Computed values

## H-passivated Si₀.₇₅Ge₀.₂₅(001)-(2×1) strained to the Si lattice constant (−1.0%), reaction SiH4(g) + H* → SiH3* + H2(g) (exchange with a surface group; the molecule's Si atom gives one of its own H atoms to the leaving group, and takes the surface's) at a surface Si atom, surface cell area 2.36 nm²
r²SCAN+rVV10 results
remark: not checked against measurements; one random arrangement of the alloy
activation barrier (from the adsorbed state): 2.36 eV
transition-state energy (relative to the separated reactants): 2.16 eV
reverse barrier (from the adsorbed products): 2.35 eV
overall barrier (largest rise from any state to a later one, desorption included): 2.36 eV

## α-cristobalite SiO₂(101) surface with a single-silanol density of 4.9 nm⁻², reaction O-InMe2* + NH3 → O-InMe(NH2)* + CH4 (co-reactant's ligand exchange; following O-H* + InMe3 → O-InMe2* + CH4; the grafted In is bonded to one O and one OH of the surface), surface cell area 1.63 nm²
rev-vdW-DF2//r²SCAN+rVV10 results
remark: r2SCAN+rVV10 missed its lab check on barriers
activation barrier (from the adsorbed state): 1.11 eV
transition-state energy (relative to the separated reactants): 0.33 eV
reverse barrier (from the adsorbed products): 1.06 eV

## otherwise H-terminated Si(001)-(2×1) with nonrebonded SB steps, reaction SiCl4(g) → SiCl3* + Cl* (dissociative adsorption) at two neighbouring atoms of a step's edge (bare Si and bare Si), surface cell area 4.73 nm²
rev-vdW-DF2//r²SCAN+rVV10 results
remark: r2SCAN+rVV10 missed its lab check on barriers; a spin crossing wasn't calculated
activation barrier (from the adsorbed state): 0.65 eV
transition-state energy (relative to the separated reactants): 0.28 eV
reverse barrier: 2.52 eV
overall barrier (largest rise from any state to a later one): 0.65 eV

## amorphous HfO₂ substrate (OH coverage 6.7 nm⁻²) bearing the MoF₅* and F* fragments of MoF₆ in a relaxed configuration where Mo has pulled one O off the surface, reaction MoOF5* + H2 → MoHOF4* + HF, 1.19 nm² surface unit cell
HSE06-D3(BJ)//r²SCAN+rVV10 results
remark: not checked against measurements; a higher saddle may lie on the way; an unconfirmed saddle; one patch of a glass that a learned potential made; the precursor's own reaction is doubtful
activation barrier (from the adsorbed state): 1.43 eV
transition-state energy (relative to the separated reactants): 1.36 eV

## (0001) surface of β-Si₃N₄ covered by 6.0 NH₂ and 6.0 NH per nm², reaction N-H* + B2H6 → N-B2H5* + H2 (first ligand exchange), surface cell area 1.50 nm²
ωB97M-V//r²SCAN+rVV10 results
remark: r2SCAN+rVV10 missed its lab check on barriers; a higher saddle may lie on the way; other bonds change too; the saddle covers only a later part of the step
activation barrier (from the start of the path): 1.76 eV
transition-state energy (relative to the separated reactants): 1.01 eV
reverse barrier (from the adsorbed products): 1.72 eV

## Si₀.₅Ge₀.₅(100)-(2×1) slab with one H adsorbed on each atom of the surface dimers, reaction Ge-H* + SiH2Cl2 → Ge-SiH2Cl* + HCl, 1.22 nm² surface unit cell
optB88-vdW//r²SCAN+rVV10 results
remark: r2SCAN+rVV10 missed its lab check on barriers; one random arrangement of the alloy
activation barrier (from the adsorbed state): 1.59 eV
transition-state energy (relative to the separated reactants): 1.20 eV

## H-terminated Ge(110), reaction GeH2(g) + H* → GeH3* (insertion in a surface bond) at a surface Ge atom, surface cell area 1.36 nm²
ωB97M-V//r²SCAN+rVV10 results
remark: not checked against measurements
activation barrier (from the adsorbed state): 0.19 eV
transition-state energy (relative to the separated reactants): -0.50 eV
reverse barrier: 1.60 eV

## otherwise clean Si(001)-2×1 with one As atom as the first atom's dimer partner, reaction Cl* + H* → HCl(g) (recombinative desorption) at neighbouring atoms of two dimers in one row (Si-Cl and Si-H), surface cell area 2.36 nm²
HSE06-D3(BJ)//r²SCAN+rVV10 results
remark: r2SCAN+rVV10 missed its lab check on barriers; the saddle may be that of another motion
activation barrier: 2.98 eV

## H-terminated Si₀.₂₅Ge₀.₇₅(001)-(2×1) apart from the reaction site, reaction Cl* + H* → HCl(g) (recombinative desorption) at the two atoms of one dimer (Si-Cl and Si-H), surface cell area 2.51 nm²
r²SCAN+rVV10 results
remark: this method missed its lab check on barriers; one random arrangement of the alloy
activation barrier: 2.75 eV
reverse barrier (from the adsorbed products): 0.01 eV
overall barrier (largest rise from any state to a later one, desorption included): 3.01 eV

## clean GaN(0001) with N adatoms, reaction 2 N (adatoms) → N2(g) (desorption of a group V dimer) at two adatoms in neighbouring hollows (bare N and bare N), not counting the cost of moving one adatom there from the 2×2 pattern, 1.05 nm² cell
HSE06-D3(BJ)//r²SCAN+rVV10 results
remark: not checked against measurements; a spin crossing wasn't calculated; its electronic state is in doubt
activation barrier: 2.89 eV

## stepped (0001) surface of 4H-SiC (bilayer step height), all other surface sites capped by H, reaction CH3* + H* → CH4(g) (recombinative desorption) at an atom of a step's edge and the lower terrace's nearest (C-CH3 and Si-H), surface cell area 2.62 nm²
r²SCAN+rVV10 results
remark: this method missed its lab check on barriers; a state with two lone dangling bonds may have a lower, spin-polarized form
activation barrier: 3.25 eV
reverse barrier (from the adsorbed products): 0.98 eV

## amorphous Al2O3 with 7.2 F per nm², reaction F* + MoOCl4 → MoOFCl4* (bound by one of its O in the place of that F), 1.11 nm² cell
HSE06-D3(BJ)//r²SCAN+rVV10 results
remark: r2SCAN+rVV10 missed its lab check on barriers; includes a rearrangement of the surface; one patch of a glass that a learned potential made; the slab has a lower form
activation barrier (from the adsorbed state): 1.22 eV